Calculated properties

pseudobrookite-type aluminum titanate (ion: Cu, by: interstitial, directions: 1) was studied in a learned potential (on structures that it relaxed and DFT didn't), where its lowest barrier to long-range interstitial Cu migration from a machine-learned interatomic potential equals 1.268 eV.
Within a learned potential (on structures that it relaxed and DFT didn't), Lu₂ZrO₅ (Cmcm) (ion: Cu, by: interstitial, directions: 1) is found to have a lowest barrier to long-range interstitial Cu migration from a machine-learned interatomic potential of 1.33 eV.
double perovskite Ba₂MnMoO₆ (Fm3̄m) (ion: Cu, by: interstitial, directions: 1) was studied in a learned potential (on structures that it relaxed and DFT didn't), where its lowest barrier to long-range interstitial Cu migration from a machine-learned interatomic potential equals 0.407 eV.
Within a learned potential (on structures that it relaxed and DFT didn't), Zr₄N (Cmce) (ion: Cu, by: interstitial, directions: 1) is found to have a lowest barrier to long-range interstitial Cu migration from a machine-learned interatomic potential of 0.28 eV.
Ga3AlN4 (Pm) (ion: Cu, by: interstitial, directions: 1) was studied in a learned potential (on structures that it relaxed and DFT didn't), where its lowest barrier to long-range interstitial Cu migration from a machine-learned interatomic potential equals 0.954 eV.
spinel cadmium ferrite (Fd3̄m) (ion: Cu, by: interstitial, directions: 1) was studied in a learned potential (on structures that it relaxed and DFT didn't) (remark: here with no correction for the supercell's size), where its lowest barrier to long-range interstitial Cu migration from a machine-learned interatomic potential equals 0.289 eV.
Within a learned potential (on structures that it relaxed and DFT didn't), Ca₂V₃O₈ (C2/m) (ion: Cu, by: interstitial, directions: 1) is found to have a lowest barrier to long-range interstitial Cu migration from a machine-learned interatomic potential of 0.46 eV.
Gd₂WO₆ (P2₁2₁2₁) (ion: Cu, by: interstitial, directions: 1) was studied in a learned potential (on structures that it relaxed and DFT didn't), where its lowest barrier to long-range interstitial Cu migration from a machine-learned interatomic potential equals 1.506 eV.